{"formula": "monoclinic HfO2", "case": "Ba_Hf–Nb_Hf complex, charge 0, spin 1/2, about C1 symmetry, nucleus: O with 1 O at 2.04 Å and 4 Hf at 2.13 to 2.77 Å, with the most spin", "xc": "r2SCAN on HSE06 geometries", "remark": "this charge is never the stable one; in a test radical the isotropic part was over 25% off the all-electron value", "Fermi contact hyperfine coupling a_iso of ¹⁷O [MHz]": -108, "anisotropic ¹⁷O hyperfine coupling constant b (A∥ = a + 2b) [MHz]": -84.4}
{"formula": "alpha-Al2O3", "case": "point defect Pt_i, charge -1, spin 1/2, about C1 symmetry, nucleus: O with 3 Al at 1.78 to 1.89 Å and 1 Pt at 2.24 Å, 2.24 Å from the atom with the most spin", "xc": "PBEsol on HSE06 geometries", "remark": "this charge is never the stable one", "Fermi contact hyperfine coupling a_iso of ¹⁷O [MHz]": -120, "anisotropic ¹⁷O hyperfine coupling constant b (A∥ = a + 2b) [MHz]": -16.5, "¹⁷O quadrupole coupling constant [MHz]": -1.53, "atomic spin population (Voronoi partitioning) [electrons]": 0.106}
{"formula": "monoclinic ZrO2", "case": "Ga_Zr–La_Zr complex, charge -1, spin 1/2, about C1 symmetry, nucleus: O with 3 Zr at 2.06 to 2.14 Å, 2.71 Å from the atom with the most spin", "xc": "DD-PBE0 on HSE06 geometries", "remark": "this charge is never the stable one", "Fermi contact hyperfine coupling a_iso of ¹⁷O [MHz]": -4.59, "anisotropic ¹⁷O hyperfine coupling constant b (A∥ = a + 2b) [MHz]": -3.49, "¹⁷O quadrupole coupling constant [MHz]": -0.54, "atomic spin population (Voronoi partitioning) [electrons]": 0.019}
{"formula": "wurtzite ZnO", "sg": "No. 186", "case": "point defect Bi_Zn, charge +2, spin 1/2, about C3v symmetry, nucleus: O with 4 Zn at 1.93 to 1.98 Å, 5.3 Å from the atom with the most spin, mean of 3 alike", "xc": "r2SCAN on HSE06 geometries", "remark": "in a test radical the isotropic part was over 25% off the all-electron value", "Fermi contact hyperfine coupling a_iso of ¹⁷O [MHz]": -4.17, "anisotropic ¹⁷O hyperfine coupling constant b (A∥ = a + 2b) [MHz]": -0.79}
{"formula": "beta-Ga2O3", "case": "Fe_Ga–S_O complex, charge +2, spin 5/2, on the O site with 3 Ga at a mean 1.91 Å and the Ga site with 6 O at a mean 2.00 Å, about C1 symmetry, nucleus: O with 2 Ga at 1.85 to 1.87 Å and 1 Fe at 1.94 Å, 1.94 Å from the atom with the most spin", "xc": "r2SCAN on HSE06 geometries", "remark": "in a test radical the isotropic part was over 25% off the all-electron value", "Fermi contact hyperfine coupling a_iso of ¹⁷O [MHz]": -17.2, "anisotropic ¹⁷O hyperfine coupling constant b (A∥ = a + 2b) [MHz]": 1.85}
{"formula": "ordered Hf0.5Zr0.5O2", "sg": "No. 7", "case": "F_O–Y_Hf complex, polar orthorhombic phase, Hf and Zr in alternate (001) planes, charge +1, spin 1/2, on the O site with 2 Hf and 1 Zr at a mean 2.11 Å, about C1 symmetry, nucleus: O with 2 Zr at 2.05 to 2.35 Å, 1 Hf at 2.14 Å and 1 O at 2.35 Å, 2.35 Å from the atom with the most spin", "xc": "r2SCAN on HSE06 geometries", "remark": "a lower, rearranged state exists; in a test radical the isotropic part was over 25% off the all-electron value", "Fermi contact hyperfine coupling a_iso of ¹⁷O [MHz]": -52.3, "anisotropic ¹⁷O hyperfine coupling constant b (A∥ = a + 2b) [MHz]": -51.9}
{"formula": "B1 MgO", "case": "Li_Mg–Ti_Mg complex, charge 0, spin 1/2, about Cs symmetry, nucleus: O with 1 Ti at 2.07 Å and 5 Mg at 2.12 to 2.20 Å, 2.07 Å from the atom with the most spin", "xc": "DFT-HSE06", "Fermi contact hyperfine coupling a_iso of ¹⁷O [MHz]": 1.66, "anisotropic ¹⁷O hyperfine coupling constant b (A∥ = a + 2b) [MHz]": -0.27, "¹⁷O quadrupole coupling constant [MHz]": -0.42, "asymmetry parameter of the electric-field-gradient (EFG) tensor": 0.52, "atomic spin population (Voronoi partitioning) [electrons]": -0.004, "local p-channel spin population (PAW-sphere projection) [electrons]": -0.007}
{"formula": "rutile GeO2", "sg": "No. 136", "case": "Al_Ge–Al_Ge complex, charge -1, spin 1/2, about Cs symmetry, nucleus: O with 1 Ge at 1.97 Å and 2 Al at 1.97 to 2.01 Å, with the most spin", "xc": "DFT-HSE06", "Fermi contact hyperfine coupling a_iso of ¹⁷O [MHz]": -53.8, "anisotropic ¹⁷O hyperfine coupling constant b (A∥ = a + 2b) [MHz]": -124, "¹⁷O quadrupole coupling constant [MHz]": -12.2, "asymmetry parameter of the electric-field-gradient (EFG) tensor": 0.29, "atomic spin population (Voronoi partitioning) [electrons]": 0.816, "net s-electron spin within the atom's projector augmented-wave sphere [electrons]": 0.013}
{"formula": "tetragonal TiSrO3", "case": "point defect Au_Ti, charge 0, spin 1/2, about C1 symmetry, nucleus: O with 1 Ti at 1.83 Å, 1 Au at 2.15 Å and 3 Sr at 2.56 to 2.80 Å, 2.15 Å from the atom with the most spin", "xc": "PBEsol on HSE06 geometries", "remark": "this charge is never the stable one; some of the distortion may be the host's own", "Fermi contact hyperfine coupling a_iso of ¹⁷O [MHz]": -97.0, "anisotropic ¹⁷O hyperfine coupling constant b (A∥ = a + 2b) [MHz]": -26.5, "¹⁷O quadrupole coupling constant [MHz]": -3.89, "atomic spin population (Voronoi partitioning) [electrons]": 0.171}
{"formula": "anatase (TiO2)", "case": "Al_Ti–H_i complex, charge +1, spin 1/2, about Cs symmetry, nucleus: O with 1 Al at 1.92 Å and 2 Ti at 2.08 to 2.35 Å, with the most spin", "xc": "r2SCAN on HSE06 geometries", "remark": "a lower, rearranged state exists; in a test radical the isotropic part was over 25% off the all-electron value", "Fermi contact hyperfine coupling a_iso of ¹⁷O [MHz]": -100, "anisotropic ¹⁷O hyperfine coupling constant b (A∥ = a + 2b) [MHz]": -122}
{"formula": "alpha-quartz SiO2", "case": "point defect Ir_Si, charge -1, spin 1, about C2 symmetry, nucleus: O with 1 Si at 1.60 Å and 1 Ir at 1.94 Å, 1.94 Å from the atom with the most spin, mean of 2 alike", "xc": "PBEsol on HSE06 geometries", "Fermi contact hyperfine coupling a_iso of ¹⁷O [MHz]": -0.47, "anisotropic ¹⁷O hyperfine coupling constant b (A∥ = a + 2b) [MHz]": -7.66, "atomic spin population (Voronoi partitioning) [electrons]": 0.174}